PtNiCuAl2 (space group P3m1) by SevenNet-0 (machine-learned potential) → formation energy from the elements -0.6 eV per atom
Hf2SnS6, 2D form by r2SCAN → valence band maximum below the vacuum level 6.8 eV
WP (tungsten monophosphide) (space group P-6m2), (11-20) face, 11.2 Å film by PBEsol → density of states N(E) averaged over approximately EF ± 0.2 eV 0.557 states/eV per atom
Pt8GeSi3 (space group C2/m) by r2SCAN+rVV10 → density of states N(E) averaged over approximately EF ± 0.4 eV 0.248 states/eV per atom